Formula & Symmetry & System & Functional & Remark & Result \\
\hline
atomic F on the Co/Si-terminated CoSi2(110) surface & - & the most weakly bound atom of an adsorbed layer of 4.9 F atoms/nm² (4 per cell), with the others left on the surface, most stable site & rev-vdW-DF2 & - & height of F relative to the top atomic plane of the clean surface 1.60 angstrom; F–Si NN distance 1.66 angstrom; distance d_F–F to the nearest neighbouring F of the overlayer 3.87 angstrom; F Bader charge -0.85 e \\
zinc-blende InP & F-43m & P on In's site next to Si on In's site, in its lowest form at each charge & HSE06 & - & minimum eigenvalue of the elastic dipole tensor P(q = +1), electron chemical potential at the VBM (positive for a defect that expands the host) -17.9 eV; second-largest principal value of the elastic dipole tensor Pij at q = +1 with the Fermi level at the valence band edge (positive sign for expansion) -16.6 eV; P1 in the +1 charge state for EF = Ev (elastic dipole principal values ordered P1 ≥ P2 ≥ P3, positive for dilatation of the crystal) 1.6 eV \\
ligand redistribution GeCl4(g) + SiF4(g) → GeCl3F(g) + SiClF3(g) & - & - & transition-state theory with Eckart tunneling on ωB97M-V//ωB97X-D3(BJ) & not checked against measurements & log10 of the per-collision reaction probability at 100 °C in the high-pressure limit -27.7; log10 of the per-collision reaction probability at 200 °C in the high-pressure limit -22.8; log10 of the per-collision reaction probability at 300 °C in the high-pressure limit -19.6; log10 of the per-collision reaction probability at 400 °C in the high-pressure limit -17.4 \\
monoclinic HfO2 & P21/c & Mg–Cu defect pair (Mg_Hf–Cu_i), charge +2, spin 1/2, about C1 symmetry, nucleus: Hf with 7 O at 2.03 to 2.26 Å, 2.12 Å from the atom with the most spin & HSE06 & hardly checked against measurements for such a metal; the isotropic part lacks core polarization & principal component of A(¹⁷⁷Hf) with the smallest absolute value -19.6 MHz; principal component of A(¹⁷⁷Hf) with the second-largest magnitude -20.6 MHz; ¹⁷⁷Hf principal hyperfine coupling constant (largest in magnitude) -22.1 MHz \\